Ru(cyclo[C(CHCH3)CHCHCHCHCH])(chd) adsorbed on Ru(0001), chd: 1,3-cyclohexadiene by rev-vdW-DF2 -> Bader charge on the adsorbate (net) -0.74 e, adsorption-induced work function change at a coverage of one adsorbate per 1.59 nm² -1.27 eV, highest adsorbate normal-mode frequency (harmonic approximation) 3072 cm⁻¹
CO2 on CO-precovered Rh(111) (6.0 CO/nm²), slab cell with a surface area of 1.01 nm² by rev-vdW-DF2 -> Bader charge on the adsorbate (net) 0.00 e, change in work function due to adsorption -0.19 eV, highest adsorbate normal-mode frequency (harmonic approximation) 2340 cm⁻¹
Ta(HN(CH3)2)(N(CH3)2)4N adsorbed on N-terminated ε-TaN(10-11) by rev-vdW-DF2 (remark: some starts fell apart, so it may be short-lived) -> Bader charge on the adsorbate (net) -1.03 e, adsorption-induced work function change at a coverage of one adsorbate per 1.96 nm² -1.06 eV, highest adsorbate normal-mode frequency (harmonic approximation) 3384 cm⁻¹
Ni(CH2CHCH2) on Ni/Si-terminated NiSi(111) by rev-vdW-DF2 -> Bader charge on the adsorbate (net) -0.89 e, adsorption-induced work function change at a coverage of one adsorbate per 1.16 nm² -0.48 eV, highest adsorbate normal-mode frequency (harmonic approximation) 3096 cm⁻¹